Calculated properties

When the initial uptake of tricarbonyl(trimethylenemethane)ruthenium after the inhibitor thiophene (100 Pa; a full layer wherever it stays) on pristine Ru(0001) against a methylated amorphous SiO2 model of SiOCH bearing 2.8 Si-CH3 and 1.4 OH groups per nm² (partial pressure of the precursor: 10 Pa) is calculated with transition-state theory on optB88-vdW//r²SCAN+rVV10 (no better than guessing on published processes) (remark: r2SCAN+rVV10 missed its lab check on sticking probabilities; first steps on ideal surfaces, not a film's selectivity; one patch of a glass that a learned potential made; the limits are for a further step that takes 1 s or no time; the slab may have a lower form; this approach missed its lab check on selectivity; uptake on Ru(0001) may be too high; uptake on SiOCH may be too low), the lower limit of log10 of the uptake rate on Ru(0001) over that on SiOCH (250 °C) is 3.3, the lower limit of log10 of the uptake rate on Ru(0001) over that on SiOCH (350 °C) is 1.1, the upper limit of log10 of the uptake rate on Ru(0001) over that on SiOCH (250 °C) is 4.9 and the upper limit of log10 of the uptake rate on Ru(0001) over that on SiOCH (350 °C) is 6.3.